DFT results

Q: What does HSE06 give for Hf₄C₃N (Pm-3m)?
A: The calculated energy gap is 0.00 eV.

In experiments on InSe (R3m), the band gap is 1.25 eV (γ, single crystal, 298 K, PL peak energy, exfoliated multilayer flake about 20 nm thick, photoluminescence).
Task: estimate the r²SCAN+D3(BJ) result for 3R-indium monoselenide.
Answer: calculated energy gap 0.83 eV

Q: What does HSE06 give for ScCo₄Zn (F-43m) (ε_[111] = +4.5%, uniaxial)?
A: The calculated energy gap is 0.00 eV.

Q: What does r2SCAN give for PoGa2S4 (I4/m)?
A: The calculated energy gap is 2.01 eV.